First-principles data

When a H_{i}-Ta_{Hf} pair in ferroelectric orthorhombic HfO2 (charge -1, spin 1/2, about C1 symmetry, nucleus: H with 1 Ta at 1.82 Å and 2 Hf at 2.02 to 2.44 Å, part of the defect, 1.82 Å from the atom with the most spin) is calculated with DD-PBE0 on HSE06 geometries (remark: the electron may be partly the host's own), the isotropic component of the ¹H hyperfine tensor is -25.3 MHz, the ¹H dipolar hyperfine coupling T (A∥ = a_iso + 2T) is 7.72 MHz and the spin-up minus spin-down electron count in the atom's Voronoi cell is 0.049 electrons.

We ran PBEsol on HSE06 geometries on a vacancy of Al next to interstitial H in θ-Al2O3 (space group C2/m) (charge +1, spin 3/2, on the Al site with 4 O at a mean 1.77 Å, about Cs symmetry, nucleus: H with 1 O at 0.96 Å, part of the defect, 6.31 Å from the atom with the most spin) and found that its isotropic component of the ¹H hyperfine tensor is -0.14 MHz, its ¹H dipolar hyperfine coupling T (A∥ = a_iso + 2T) is 0.70 MHz and its spin-up minus spin-down electron count in the atom's Voronoi cell is 0.001 electrons.

When a H_{i}-Ti_{Mg} pair in periclase (MgO) (charge 0, spin 1/2, about Cs symmetry, nucleus: H with 1 Ti at 1.62 Å and 3 Mg at 1.84 to 1.88 Å, part of the defect, 1.62 Å from the atom with the most spin) is calculated with DFT-HSE06, the isotropic component of the ¹H hyperfine tensor is -59.3 MHz, the ¹H dipolar hyperfine coupling T (A∥ = a_iso + 2T) is 14.8 MHz, the spin-up minus spin-down electron count in the atom's Voronoi cell is 0.008 electrons, the l = 0 projected spin population in the atom's PAW sphere is -0.015 electrons and the spin-up minus spin-down p occupation in the atom's PAW sphere is 0.001 electrons.